Simulation summary

With ωB97X-D3(BJ), we obtain for gaseous WCl2(NH2) (name: amidodichlorotungsten) a zero-point energy correction of 0.757 eV, a lowest harmonic vibrational frequency of 95 1/cm and a max. harmonic vib. freq. of 3635 1/cm.

Calculations on a Zn atom (bonded to 4 O; 3.64 Å from the defect) at interstitial H (charge -1; as H on metal; nearest metals In at 1.7 Å, Ga at 1.9 Å, Zn at 2.9 Å, Ga at 3.0 Å and Ga at 3.2 Å) in amorphous multicomponent oxide with In, Ga and Zn cations in a mole ratio of 3:1:2 with DFT-r2SCAN (remark: not checked against measurements; a learned potential made the glass; usually not the lowest form at this charge; without the cell's charged background, about 0.2 eV higher per unit of positive charge; with the core hole its sign may differ) yield a ΔEB(Zn 1s, initial state) with respect to the pristine-film Zn average of -0.26 eV and a Zn 1s BE shift (initial state only, same atom, defective minus pristine) of 0.06 eV.

Calculations on the reaction O-H* + HfCp2Me2 → O-Hf(C5H5)2Me* + CH4 (HfCp2Me2 = bis(cyclopentadienyl)dimethylhafnium) on Cu₂O(100) with bridging OH at an areal density of 5.6/nm², standing in for copper's native oxide (1.43 nm² supercell) with r2SCAN+rVV10 (remark: not checked against measurements) yield a reaction energy to the adsorbed products, relative to the separated reactants of -2.70 eV, a ΔEr for non-interacting reactants going to non-interacting products of -2.48 eV and a by-product desorption energy of 0.22 eV.

With rev-vdW-DF2, we obtain for Ru(cyclo[CCHCHCHCHCH]) adsorbed on Ru/Si-terminated CsCl-type RuSi(110) a Bader net charge Q_ads of -0.35 e, a ΔΦ upon adsorption (1 adsorbate per 0.97 nm²) of -1.03 eV and a highest adsorbate normal-mode frequency (harmonic approximation) of 3107 1/cm.

With r2SCAN+rVV10, we obtain for the band of the N-H stretch of hydrogen-bonded NH bonded to three Al (one mode per cell) at the reacting site after the step N-H* + HfCl4 → N-HfCl3* + HCl on AlN(10-10), with one NH2 on each top Al and one H on each top N (0.9 nm² cell) (remark: the product may have lower forms) a d_avg of the bonds involved in the stretching mode of 1.039 angstrom and a H···N hydrogen-bond length of 2.09 angstrom.

Calculations on the complex formed by the O self-interstitial and an Al atom occupying a Ga lattice site in beta-gallium(III) oxide (C2/m) (charge -1, spin 1/2, on the Ga site with 6 O at a mean 2.00 Å, about C1 symmetry, nucleus: O with 3 Ga at 1.87 to 1.93 Å and 1 O at 2.13 Å, 2.13 Å from the atom with the most spin) with DFT-HSE06 (remark: this charge is never the stable one) yield a ¹⁷O Fermi contact term of -50.1 MHz, an axial component of the ¹⁷O hyperfine tensor, (A∥ − A_iso)/2 of -29.4 MHz, an electric quadrupole interaction constant eQV_zz/h of O-17 of 2.91 MHz, a η of 0.19, an atomic spin population (Voronoi partitioning) of 0.162 electrons and a s-orbital spin population in the atom's PAW sphere of 0.007 electrons.

Calculations on the gas-phase reaction HfCl4 + Si(OSiH3)3 → HfCl3 + SiCl(OSiH3)3 (second reactant: a molecular model of an E′ centre, which is a threefold Si with an unpaired electron; surface modeled: silica) with PW6B95-D3(BJ)//ωB97X-D3(BJ) (remark: not checked against measurements; the saddle lies below the separated products; another of the model's groups binds in the highest saddle, which may lie too low; strong spin-orbit coupling is left out) yield a Δ‡H at 298 K (doublet PES, referenced to separated reactants) of -35.2 kJ mol⁻¹.

With BEEF-vdW on rev-vdW-DF2 geometries, we obtain for an ordered monolayer of the amine C18H39N (R-NH2 → RNH2*, R = octadecyl) on clean W(110) (grafting density 4.72 molecules/nm², 1 per simulation cell) (remark: this kind of calculation missed its lab check; such changes were mostly too negative) a change in work function after coating (Δφ) of -2.92 eV.